First-principles data

formula, symmetry, case, method, result
AlB2-type Ni2Th, -, without spin polarization, r2SCAN, crystal density 10.67 g/cc; E_coh per atom 5.45 eV atom⁻¹; density of states at the Fermi energy 1.08 per eV per atom
VCsBr3, Pm-3m, -, r2SCAN+rVV10, crystal density 4.70 g/cc; energy above the convex hull of competing phases 80 meV/atom; E_coh per atom 3.62 eV atom⁻¹
Mn13Na10P12, P4mm, -, r2SCAN, crystal density 3.36 g/cc; energy above the convex hull of competing phases 26 meV/atom; E_coh per atom 3.33 eV atom⁻¹; density of states at the Fermi energy 0.06 per eV per atom
NS2F10As, P21, -, r2SCAN, crystal density 2.54 g/cc; energy above the convex hull of competing phases 62 meV/atom; E_coh per atom 3.32 eV atom⁻¹